According to MACE-MPA-0 (machine-learned potential), the (11-20) facet of hexagonal ordered Hf<sub>0.5</sub>Ti<sub>0.5</sub>N (P-6m2, hexagonal) (6.1 Å thick film) has a surface energy per unit area of 2.3 J m-2.
At the optB88-vdW level, a sheet of Hf2ZrS6 (C2/m) (2 layers) shows a valence band maximum below the vacuum level of 6.8 eV.
According to HSE06@PBE, Mo2SBr2 (Cmcm) has a computed largest spacing between adjacent energy levels near the Fermi level of 1.836 eV and a computed HOMO-LUMO gap of 1.836 eV. In the lab, it shows a band gap of 1.64 eV (single crystal, direct, freshly cleaved bulk crystal surface, p-type, scanning tunneling spectroscopy).
At the MACE-MPA-0 (machine-learned potential) level, the (11-20) facet of hexagonal MoP (P-6m2, hexagonal) (6.5 Å thick film) shows a surface energy per unit area of 2.3 J m-2.